- trigonal Sc<sub>6</sub>RuP<sub>2</sub> in P31m: BEEF-vdW mean density of states in a window of roughly ±0.4 eV centred on E<sub>F</sub> 1.062 states/eV per atom
- cubic WAl<sub>12</sub> in Im-3, Be atom occupying an Al lattice site (Be<sub>Al</sub>), with 4.17% beryllium: DFT-PBEsol mean density of states in a window of roughly ±0.4 eV centred on E<sub>F</sub> 0.382 states/eV per atom
- hexagonal LaIr in P6<sub>3</sub>/mmc, (10-10) surface plane, 3.8-Å-thick slab: TM WF 2.25 eV
- Rb2CdSnTe4 in I-42m, neutral Cd vacancy, 32-atom cell: DFT-PBEsol calculated largest gap near E<sub>F</sub> 0.845 eV, calculated energy gap between occupied and unoccupied states 0.000 eV
- trigonal Mo<sub>3</sub>VS<sub>5</sub>Se<sub>3</sub> in P3m1: PBEsol+DMFT max. long-lived d moment (PM state) 0.520 Bohr magnetons, max. d-shell μ<sub>inst</sub> 1.846 Bohr magnetons
- MgSc2Zn in Fm-3m, (110) surface, 9.7 Å film: BEEF-vdW surface energy γ 1.12 J/m²
- In4NP3 in Pmm2, O substituting for N, 1 in 4: MACE-MPA-0 (machine-learned potential) energy of substitution -2.62 eV
- orthorhombic FeCoNi in Pnma, (001) surface plane, 7.4-Å-thick slab: DFT-r2SCAN net magnetic moment μ 1.87 μ_B/atom
- trigonal ordered Hf<sub>0.25</sub>Zr<sub>0.75</sub>Zn<sub>2</sub> in P3m1: DFT-HSE06 mean density of states in a window of roughly ±0.4 eV centred on E<sub>F</sub> 0.789 states/eV per atom
- rhombohedral Y<sub>4</sub>Zn<sub>3</sub>Ga in R-3m: DFT-HSE06 mean density of states in a window of roughly ±0.4 eV centred on E<sub>F</sub> 0.579 states/eV per atom
- tetragonal LaYMn<sub>4</sub>Si<sub>4</sub> in P4/mmm, Zn atom occupying a Mn lattice site (Zn<sub>Mn</sub>), substitution level 1/12: DFT-PBEsol energy of substitution 0.50 eV
- YScAu<sub>2</sub>Ga<sub>2</sub>, film with its surfaces parallel to the (11-20) planes, ≈9-Å-thick layer: DFT-HSE06 WF 4.29 eV
- WMoSeTe<sub>3</sub>, neutral Te monovacancy (V<sub>Te</sub>) (site 1 of 3) in a sheet, periodic cell with 36 atoms: DFT-PBEsol (remark: doubtful) electron affinity χ 4.15 eV
- tetragonal Ba<sub>2</sub>CrO<sub>3</sub>F in P4/nmm: DFT-HSE06 lattice constant a 3.978 Å, c-axis lattice parameter 13.76 Å, volumetric mass density 6.006 g/cc, average nearest-neighbor distance ⟨d<sub>NN</sub>⟩ 2.248 Å, shortest nearest-neighbor distance 1.879 Å
- Au2CuIn in I4/mmm, (100) surface, 4.2 Å film: DFT-r2SCAN average nearest-neighbor distance ⟨d<sub>NN</sub>⟩ 2.695 Å, vertical distance between the film's topmost and bottommost nuclei 3.152 Å, shortest nearest-neighbor distance 2.628 Å
- tetragonal UIr<sub>2</sub>Si<sub>2</sub> in P4/nmm: PBEsol+SOC (remark: not the ground state; doubtful) calculated bandgap energy 0.00 eV; vs measured: band gap 0 eV (CaBe2Ge2 type, a metal, no gap)